Calculations on Bi substituting for Te (next to 3 Cd and 1 Mg) in MgCdTe2 [P3m1] (1 in 18) with DFT-PBE yield a theoretical widest gap near the Fermi level of 0.823 eV and a theoretical gap between filled and empty levels of 0.000 eV.
Calculations on the (11-20) surface of HfNbCN [P-6m2] (7.4 Å film) with DFT-PBEsol yield a theoretical band gap of 0.00 eV.
With DFT-PBEsol, we obtain for α-quartz SiO2 [P3221] a lattice constant a of 4.950 Å, a lattice constant c of 5.442 Å, a density of 2.592 g/cm³, a mean distance to the nearest neighbour of 1.619 Å and a shortest distance between two atoms of 1.619 Å. Measurements on SiO2 (P3221) find a = 4.903, c = 5.393 Å (quartz) and a density of 2.65 g/cm³ (β-quartz (low-temperature, trigonal), 298 K).
Calculations on O_{i} (q = 0) in AlB2-type hafnium diboride (24-atom host supercell, B-rich regime) with DFT-PBEsol (remark: doubtful: it includes the strain energy of another functional's geometry) yield a defect formation energy of 1.92 eV.
With SevenNet-l3i5 (machine-learned potential), we obtain for S_{F} in fluorite calcium difluoride (1 out of 32) a substitution energy of 6.37 eV.
With TPSS, we obtain for a neutral Sn vacancy in KSn2Br5 [I4/mcm] (32-atom cell) a theoretical widest gap near the Fermi level of 1.749 eV and a theoretical gap between filled and empty levels of 0.903 eV.
Calculations on an ultrathin sheet of antimony orthophosphate (SbPO4) [P21/m, #11] (1-layer) with r2SCAN+rVV10 yield a mean electron mass of 2.15 m_e.
With r2SCAN+D3(BJ), we obtain for an ultrathin sheet of HfSSe [C2/m, #12] (2 monolayers) an ionization energy of 6.16 eV.
Calculations on alpha-Bi2Pd [C2/m, #12] with DFT-PBE yield a density of states within about 0.2 eV of the Fermi level of 0.387 states/eV per atom.
Calculations on the (11-20) HfMoN2 surface [P-6m2, #187] (slab thickness = 4.5 Å) with BLYP yield a work function of 3.04 eV.
Calculations on NaSbSe2 [Fd-3m, #227] with TPSS yield a theoretical band gap of 1.04 eV. Experiment gives NaSbSe2 (Fm-3m) a band gap of 1.3 eV (298 K, approximate).
With DFT-r2SCAN, we obtain for ordered Sc0.5Al0.5BN2 [P3m1, #156] (remark: doubtful: it includes the strain energy of another functional's geometry) an energy of mixing from AlBN2 and ScBN2 in the P3m1 structure of 28.38 meV/atom.